First-principles data

Within r²SCAN, Ta$_6$Ru$_6$AsTe$_{23}$ (space group Cm, No. 8) is found to have a shear modulus of 16 GPa and a Young's modulus of 41 GPa.
Within r²SCAN, La$_3$YS$_6$ (space group C2/m, No. 12) is found to have a shear modulus of 24 GPa and a Young's modulus of 60 GPa.
SrGeN$_2$ (space group P2$_1$2$_1$2$_1$, No. 19) was studied in PBEsol, where its shear modulus equals 58 GPa and its Young's modulus equals 150 GPa.
Within r²SCAN, Ta$_2$InC (space group R-3m, No. 166) is found to have a shear modulus of 93 GPa and a Young's modulus of 238 GPa.
Within r²SCAN, LaSiO$_3$ (space group P2$_1$/c, No. 14) is found to have a shear modulus of 21 GPa and a Young's modulus of 53 GPa.
ordered Li$_3$Ba$_{0.5}$Ca$_{1.5}$PN$_4$ (space group P2$_1$/c, No. 14) was studied in r²SCAN, where its shear modulus equals 50 GPa and its Young's modulus equals 122 GPa.
sinoite (disilicon dinitride oxide) was studied in PBEsol, where its shear modulus equals 93 GPa and its Young's modulus equals 223 GPa. In experiments on Si2ON2 (Cmc21), the shear modulus is 100 GPa (ceramic, 99.6% dense) and the Young's modulus is 220 GPa (ceramic, hot-pressed).
Within r²SCAN, Ag$_3$Mg$_7$Al$_2$Te$_{12}$ (space group I-42m, No. 121) is found to have a shear modulus of 9 GPa and a Young's modulus of 26 GPa.
Cu$_2$Ga (space group R3m, No. 160) was studied in r²SCAN, where its shear modulus equals 68 GPa and its Young's modulus equals 176 GPa.
MnNi$_{12}$Ge$_2$Si$_{10}$ (space group Pmmm, No. 47) was studied in r²SCAN, where its shear modulus equals 100 GPa and its Young's modulus equals 253 GPa.
MgScReN$_4$ (space group R3, No. 146) was studied in r²SCAN, where its shear modulus equals 18 GPa and its Young's modulus equals 50 GPa.
Within r²SCAN, Si$_4$O$_7$Te (space group P-62c, No. 190) is found to have a shear modulus of 21 GPa and a Young's modulus of 44 GPa.